According to PBE+D3(BJ), rock salt ZnTe has a D(E) averaged from about 0.4 eV below to about 0.4 eV above EF of 0.416 states/eV per atom and a total energy per atom referenced to the wurtzite (B4) structure of 201.2 meV per atom.
According to rev-vdW-DF2, SnSTe (P-6m2) (same cell size and shape as WSTe) has a D(E) averaged from about 0.4 eV below to about 0.4 eV above EF of 0.504 states/eV per atom.
According to PBEsol, hafnium zirconium carbide (Hf5Zr2C7) (I4/mmm) (-2% (001) biaxial strain) has a D(E) averaged from about 0.4 eV below to about 0.4 eV above EF of 0.150 states/eV per atom, a strain energy per atom of 19.97 meV per atom and a mean biaxial stress (tension positive) of -13.43 GPa.
At the vdW-DF-cx level, hafnium vanadium oxide (HfV3O8) (Pmm2) shows a D(E) averaged from about 0.4 eV below to about 0.4 eV above EF of 0.421 states/eV per atom, a near-EF spin polarization of 96.19 % and a max. atomic spin moment ms of 1.220 μ_B.
According to WC, zirconium titanium vanadium silicide (ZrTi2VSi8) (Pmm2) has a D(E) averaged from about 0.4 eV below to about 0.4 eV above EF of 0.424 states/eV per atom.
According to PBEsol, Ag5InAsO6 (P312) (+1.5% (0001) biaxial strain) has a D(E) averaged from about 0.4 eV below to about 0.4 eV above EF of 0.134 states/eV per atom, a strain energy per atom of 3.796 meV per atom and a mean biaxial stress (tension positive) of 3.108 GPa.
At the r2SCAN+D4 level, bcc Sb shows a D(E) averaged from about 0.4 eV below to about 0.4 eV above EF of 0.583 states/eV per atom, a Hill-averaged shear modulus GH of 27.01 GPa, an E_VRH of 71.55 GPa, a polycrystalline Poisson's ratio ν (Hill average) of 0.325, a polycrystalline P-wave velocity of 3.682 km/s and a transverse sound velocity vt of the polycrystalline aggregate of 1.877 km/s. In experiments on Sb (R-3m), the Young's modulus is 77.9 GPa (as-cast) and the Poisson's ratio is 0.33 (293 K). In experiments on Sb (rhombohedral, R-3m), the longitudinal speed of sound is 3140 m/s (293 K). In experiments on Sb (trigonal, R-3m), the shear modulus is 20 GPa. In experiments on Sb (α-As type, R-3m), the transverse speed of sound is 1800 m/s.
According to PBE, copper aluminum vanadium oxide (Cu4AlVO8) (P2/m) has a D(E) averaged from about 0.4 eV below to about 0.4 eV above EF of 0.593 states/eV per atom and a max. atomic spin moment ms of 0.191 μ_B.